{"formula": "rhombohedral ordered Cd0.5Zn0.5Te", "sg": "R3m, rhombohedral", "case": "(11-20) surface, 4.4 Å thick layer", "xc": "PBEsol+D3(BJ)", "calculated E_gap [eV]": 2.49}
{"formula": "Al3Si", "sg": "P63/mmc", "xc": "PBE+D3(BJ)", "calculated E_gap [eV]": 0.00}